## bare Mo(110), band of the symmetric N-H stretch of NH2 bonded to two Mo (one mode per cell) at the reacting site after the step NH3 → NH2* + H* (NH3 dissociates at a bond to H), 1.1 nm² cell
rev-vdW-DF2 results
remark: not checked against measurements; the product may have lower forms
integrated IR absorption intensity per cell, polarised along the surface normal: 1.0 km/mol

## Si dangling bond (backed by three O) with P in place of the Si near the interface of SiO2 on Si0.75Ge0.25(110) strained to Si, 4.3 Å into the a-SiO2 from interface 2
HSE results
remark: one site in one model
net spin moment of the cell at charge 0: 0.00 μ_B
minimum bond length at the P atom (P–O bond), charge state 0: 1.594 angstrom
Q(P) from IAO analysis, charge state 0: 1.32 e

## acidic Si–O hydrolysis (cluster: Si(OSiH3)3-OH, model for: SiO2, etchant: aq. H3O⁺), 3 extra explicit H2O, [etchant] = 1 M, associative pathway
r2SCAN-D4/SMD//B3LYP-D4 results
remark: this method missed its lab check; the change with temperature is unreliable; probably too high, as the hydronium must stay beside the bond
base-10 logarithm of the per-bond Eyring rate in s⁻¹ at 80 °C and an etchant concentration of 1 mol L⁻¹: -0.5
base-10 logarithm of the per-bond Eyring rate in s⁻¹ at 160 °C and an etchant concentration of 1 mol L⁻¹: 0.3

## GaMe3 adsorbed on bare β-Mo2N(001), adsorbed as the whole molecule, 0.69 per square nanometre
r2SCAN+rVV10 results
remark: the surface is metastable, as it has a lower form
adsorption-induced deformation energy of the surface: 0.28 eV
deformation energy of the adsorbate: 1.21 eV
adsorbate-slab interaction energy, excluding deformation energies: -3.90 eV
dispersion component of the adsorption energy from the nonlocal correlation functional: -0.63 eV

## Cl on O's site in amorphous In-Ga-Zn oxide (In:Ga:Zn = 1:3:2), Fermi level at the conduction band minimum, against ½Cl2 and ½O2
DD-PBE0 results
remark: a learned potential made the glass; not checked against measurements; some of its traps are shallow in r2SCAN, and may ionise in a larger cell
standard deviation of the site-dependent formation energy for the charge state q = -1: 0.55 eV

## gaseous BMeF, name: fluoro(methyl)boron
ωB97X-D3(BJ) results
zero-point vibrational energy: 1.110 eV
lowest harmonic vibrational wavenumber: 89 cm⁻¹
highest harmonic vibrational frequency: 3168 cm⁻¹

## Zr–O bond cleavage in Zr(OH)3-OZr(OH)3 (a cluster model of ZrO2) by H2SO4 in aqueous solution, 3 additional explicit water molecules, 1 M preassociated etchant, incoming ligand binds to the metal first
PBE0-D3(BJ)/SMD//B3LYP-D4 results
remark: this method missed its lab check; includes the metal's uptake of water; the metal may hold too few waters; forms with a further bridge, which can be much lower, were left out
complexation free energy at 25 °C (reactant complex minus separated reactants): -100.2 kJ mol⁻¹
activation free energy from the separated reactants to the first transition state (Zr–O bond formation) at 25 °C: -69.8 kJ mol⁻¹
Gibbs energy change at 25 °C from the separated reactants to the first intermediate (bond uncleaved, metal bearing a new group other than water): -127.8 kJ mol⁻¹
G(INT2) − G(separated reactants) at 25 °C (bond intact, new non-aqua ligand on the metal): -99.8 kJ mol⁻¹
Gibbs energy ΔG of the Zr–O bond-breaking transition state TS3 at 25 °C referenced to infinitely separated reactants: -85.1 kJ mol⁻¹
Gibbs free energy of the product complex relative to the separated reactants at 25 °C: -93.5 kJ mol⁻¹

## N(CH3)2* on Si-terminated tetragonal WSi2(112), supercell area of 1.24 nm²
r2SCAN+rVV10//rev-vdW-DF2 results
remark: not checked against measurements; the surface itself rearranges; a forced packing, past saturation
average formation energy per adsorbate at a coverage of 7.2 nm⁻², relative to gas-phase CH4, NH3 and H2: 2.05 eV

## InGaZnO4 with an amorphous structure, O atom (neighbours Ga at 1.96 Å (which has 5 O), Zn at 1.96 Å (4 O), Ga at 2.02 Å (5 O), Zn at 2.09 Å (5 O)), quenched structure 6, no defects, broadening of 1 eV, energy axis shifted so the ZnO peak matches experiment
r2SCAN with a full core hole results
remark: not checked against measurements; a learned potential made the glass
cross section at the 1st of 2 maxima in the O K-edge NEXAFS spectrum: 1.21 Mb
maximum cross-section σ_max of O K-edge absorption peak 2 of 2: 0.76 Mb

## H_O (one H on an O site) in amorphous Ga2O3, Ga–H configuration (1.56 Å), 2.41 Å between H and the closest O, charge state q = 0
r²SCAN results
remark: a learned potential made the glass
net atomic charge of H from Bader analysis: -0.42 e

## pristine Cu(111) against a methylated amorphous SiO2 model of SiOCH bearing 2.8 Si-CH3 and 1.4 OH groups per nm², initial uptake of pentakis(dimethylamido)tantalum with no inhibitor, precursor pressure of 10 Pa
transition-state theory on rev-vdW-DF2//r2SCAN+rVV10 (no better than guessing on published processes) results
remark: this method missed its lab check on sticking probabilities; first steps on ideal surfaces, not a film's selectivity; one patch of a glass that a learned potential made; the slab may have a lower form; this approach missed its lab check on selectivity; uptake on Cu(111) may be too high
log10 of the Cu(111)/SiOCH uptake rate ratio at 150 °C: -0.9
log10 of the Cu(111)/SiOCH uptake rate ratio at 250 °C: -1.8
log10 of the Cu(111)/SiOCH uptake rate ratio at 350 °C: -2.2

## α-quartz SiO2 in P3221, F on O's site next to Mg on Si's site, charge 0, spin 1/2, about C1 symmetry, nucleus: Mg with 3 O at 1.82 to 1.99 Å and 1 F at 1.95 Å, part of the defect, 1.99 Å from the atom with the most spin
HSE results
remark: HSE06, which gave the structure, may spread the hole too far; the isotropic part lacks core polarization
²⁵Mg HFC principal component A_ii (smallest in magnitude): 2.62 MHz
²⁵Mg principal hyperfine coupling constant of intermediate magnitude: 3.44 MHz
largest-magnitude principal value of the ²⁵Mg hyperfine tensor: 3.55 MHz

## H⁺ elimination from CF3OCH3⁺ in vacuum to yield CF3OCH2, parent molecule: methyl trifluoromethyl ether
ωB97M-V//ωB97X-D3(BJ) results
remark: not checked against measurements
energy of dissociation at 0 K: 6.37 eV

## amorphous In-Ga-Zn oxide (In:Ga:Zn = 1:1:2), Zn atom (bonded to 4 O; 2.51 Å from the defect) at interstitial H (charge +1; as a hydroxyl; nearest metals Ga at 2.4 Å, Zn at 2.5 Å, Ga at 3.2 Å, In at 3.3 Å and In at 3.6 Å)
r²SCAN results
remark: not checked against measurements; a learned potential made the glass; without the cell's charged background, about 0.2 eV higher per unit of positive charge; with the core hole its sign may differ
Zn 1s binding energy shift without final-state effects, relative to the Zn average in the defect-free film: 0.34 eV
ΔE_B(Zn 1s, initial state) with respect to the same site in the defect-free cell: 0.14 eV

## bare Cu2O(111), ordered monolayer of the sulfonic acid C10H5F17O3S (R-SO3H → RSO3* + H*, R = 1H,1H,2H,2H-perfluorodecyl, H* on a surface anion), 3.23 molecules per nm², 1 per cell
rev-vdW-DF2 results
remark: a non-stoichiometric surface may be more stable; includes a rearrangement of the surface
N_gauche in the tails: 0 per cell
average number of bonds formed with the substrate: 1 per molecule
adsorbate oxygen to surface copper bond length: 1.87 angstrom

## manganese at the Σ5 (310)[001] symmetric tilt grain boundary in fcc copper, 0.81 nm² per solute atom
r²SCAN results
remark: only its sign was checked against measurements
Rice-Wang embrittlement energy per solute atom, signed negative for embrittlers and positive for cohesion enhancers, solute at its lowest-energy site on either fracture surface: 0.37 eV
change in work of separation per unit area (solute at its most stable site on either fracture surface): 0.07 J/m²